1. YMn2Cu (space group R3m, No. 160): RPA@PBEsol (remark: doubtful: it includes the strain energy of another functional's geometry) formation energy from the elements 0.07 eV atom⁻¹
2. GaSc2Al3N6 (space group P3m1): r²SCAN formation energy from the elements -1.44 eV atom⁻¹
3. Ag2HgGeSSe3 (space group Cm): r²SCAN formation energy from the elements -0.26 eV atom⁻¹
4. ZrWGe (space group P-62m): HSE06 (remark: doubtful: it includes the strain energy of another functional's geometry) formation energy from the elements -0.40 eV atom⁻¹
5. Cu2GeCl6 (space group R-3, No. 148): LDA formation energy from the elements -0.86 eV atom⁻¹
6. HgSnF6 (space group R-3, No. 148): PBEsol formation energy from the elements -2.08 eV atom⁻¹
7. Nb2W3Mo4 (space group P-3m1, No. 164): AM05 (remark: doubtful: it includes the strain energy of another functional's geometry) formation energy from the elements -0.07 eV atom⁻¹
8. RbLi2F3 (space group I4/mmm, No. 139): r²SCAN formation energy from the elements -3.06 eV atom⁻¹
9. PdNiSb (space group F-43m, No. 216): HSE06 formation energy from the elements -0.32 eV atom⁻¹
10. MgScCuZn (space group F-43m): r²SCAN formation energy from the elements -0.27 eV atom⁻¹
11. TaV2Mn (space group Immm): LDA formation energy from the elements -0.14 eV atom⁻¹
12. Na2AgAsTe4 (space group I-4, No. 82): r²SCAN formation energy from the elements -0.39 eV atom⁻¹
13. KSrNb2O6 (space group P4/mmm, No. 123): SevenNet-0 (machine-learned potential) formation energy from the elements -2.67 eV atom⁻¹
14. TlNbO4 (space group P2/c): vdW-DF2 formation energy from the elements -2.14 eV atom⁻¹
15. ordered Ga0.5Al0.5P0.5As0.5 (space group R3m, No. 160): r²SCAN formation energy from the elements -0.57 eV atom⁻¹
16. ordered CdS0.8Se0.2 (space group I-4, No. 82): PBEsol formation energy from the elements -0.63 eV atom⁻¹